According to v2-sregTM, Cr7Se8 in C2/m has a calculated band gap of 0.00 eV.